According to r²SCAN, aluminum monoxycarbide (Al2CO) (P-4m2, No. 115) (+2% (001) biaxial strain, out-of-plane dimension fixed) has a strain energy of 11.05 meV/atom and a direction-averaged in-plane stress σip (positive for tension) of 7.877 GPa.
According to GGA-PBEsol, zinc-blende cadmium selenide (F-43m, No. 216) (biaxial ε∥ = -1.5%, (111) plane) has a strain energy of 3.668 meV/atom and a direction-averaged in-plane stress σip (positive for tension) of -1.312 GPa.
At the PET-OMat-S (machine-learned potential) level, GaScYN3 (P3m1, No. 156) (uniaxial [1-100] strain of +0.5%) shows a strain energy of 0.087 meV/atom and a uniaxial stress (tension positive) of 0.473 GPa.
At the MEAM (force field) level, L12 Ni3Mn (uniaxial [001] strain of -1%) shows a strain energy of 0.460 meV/atom and a uniaxial stress (tension positive) of -1.299 GPa.
At the PET-OMat-S (machine-learned potential) level, TiNiSi4 (R-3m) (-0.75% uniaxial strain along [11-20]) shows a strain energy of 0.307 meV/atom and a uniaxial stress (tension positive) of -0.917 GPa.
According to r²SCAN, copper indium telluride (CuInTe2) (I-42d, No. 122) (-1.5% (110) biaxial strain, out-of-plane dimension fixed) has a strain energy of 5.104 meV/atom and a direction-averaged in-plane stress σip (positive for tension) of -1.858 GPa.
At the vdW-DF3-opt2 level, Hg2Mg2Se3Te (R3m, No. 160) (biaxial ε∥ = +2%, (11-20) plane) shows a strain energy of 4.719 meV/atom and a direction-averaged in-plane stress σip (positive for tension) of 1.293 GPa.
At the SevenNet-l3i5 (machine-learned potential) level, SnIn2Rh2 (P-3m1, No. 164) (biaxial ε∥ = +1.5%, (0001) plane) shows a strain energy of 3.934 meV/atom and a direction-averaged in-plane stress σip (positive for tension) of 2.098 GPa.
At the r²SCAN level, Cs2GeP2 (Ibam) (-1.2% biaxial strain in the (100) plane) shows a strain energy of 1.766 meV/atom and a direction-averaged in-plane stress σip (positive for tension) of -0.687 GPa.
At the rev-vdW-DF2 level, ordered Zr0.5Ti0.5Te2 (P2/m, No. 10) (applied [010]–[100] shear of +3.6%) shows a strain energy of 2.333 meV/atom and a shear stress σs of 0.732 GPa.
According to PET-OMat-S (machine-learned potential), ordered Ga0.6In0.4Bi (I-4m2, No. 119) (biaxial ε∥ = +2.4%, (100) plane) has a strain energy of 7.535 meV/atom and a direction-averaged in-plane stress σip (positive for tension) of 1.371 GPa.
At the r²SCAN level, Al2CaSrSi2O8F2 (C2, No. 5) (biaxial ε∥ = -1.5%, (010) plane) shows a strain energy of 4.464 meV/atom and a direction-averaged in-plane stress σip (positive for tension) of -4.404 GPa.